magnesium hexafluorogermanate (Fm-3m, no. 225) by r²SCAN shifted to the HSE06 gap => direct optical absorption onset E$_{onset}$ at 10 μm⁻¹ 9.46 eV, 589 nm absorption coefficient due to k-conserving transitions 0.00 per μm, ideal solar cell efficiency for a 0.5 μm thick absorber with direct absorption only 0.0 %
hexagonal YPdAl (P-62m) by r2SCAN => theoretical bandgap energy 0.00 eV
Ga$_4$Sc$_2$Sr (Immm, no. 71) by r2SCAN => reflectance (λ = 450 nm) 40 %, reflectance (λ = 550 nm) 41 %, reflectance (λ = 633 nm) 45 %, reflectance (λ = 650 nm) 46 %
Cs$_6$GaSb$_3$ (P2$_1$/m, no. 11) by r²SCAN+rVV10 => Bader partial charge averaged over Cs sites 0.67 e, Bader partial charge averaged over Ga sites 0.14 e, Bader partial charge averaged over Sb sites -1.38 e
B$_{10}$Ca$_2$Rh (Pbam, no. 55) by r2SCAN => mean imaginary part of the interband dielectric function from 800 to 2500 nm 9.7
LiMnNiO$_4$ (Imma, no. 74) by r²SCAN+U => magnetic moment on the nickel atom 1.02 μB, magnetic moment on the manganese atom 2.64 μB
Al$_5$MgNi$_6$ (Immm, no. 71) by r2SCAN => λ$_{dip}$ (reflectance) 590 nm, R at the reflectance dip 37 %
MgRh$_6$Zn$_5$ (Immm, no. 71) by r2SCAN => density of states at the Fermi energy 0.51 per eV per atom
C$_8$H$_5$F$_6$NO$_4$S$_2$ (Fdd2, no. 43) by r²SCAN+rVV10 => VB1–VB2 splitting 0.00 eV
CaMgPtSn (Amm2) by r2SCAN => volume-normalised absorption cross-section of a small spherical particle in water over 400–700 nm 17 μm²/μm³, volume-normalised absorption cross-section of a small spherical particle in water over 700–1350 nm 7.2 μm²/μm³
RbNbOCl4 (C2) by r²SCAN+rVV10 => n(Cl 3p) per atom summed over filled states 5.4, occupied Cl 3p band center relative to the valence band maximum -1.24 eV
CoHf$_4$Mn$_3$ (P2/m, no. 10) by r2SCAN => NN Hf–Co separation 2.72 Å, NN Hf–Mn separation 2.74 Å
AsBiLaNi$_2$ (P4/nmm, no. 129) by r2SCAN => EFG V$_{zz}$ (La) -4.11 ×10²¹ V/m², EFG asymmetry parameter η at the La site 0.00, magnitude of C$_Q$(La) 20.5 MHz, highest pure quadrupole resonance frequency of lanthanum 4.39 MHz, EFG V$_{zz}$ (Bi) 10.2 ×10²¹ V/m², EFG asymmetry parameter η at the Bi site 0.00
Sr2P (Cmce) by r²SCAN+rVV10 => ⟨V$_{Bader}$⟩(Sr) 39.5 Å3, ⟨V$_{Bader}$⟩(P) 48.4 Å3
GaKSnTe$_3$ (Cmcm, no. 63) by r²SCAN+rVV10 => NN Ga–Te separation 2.60 Å, NN Sn–Te separation 3.10 Å, NN K–Te separation 3.57 Å
Ag$_2$AlBaZn (Imm2, no. 44) by r2SCAN => formation energy per atom -0.20 eV atom⁻¹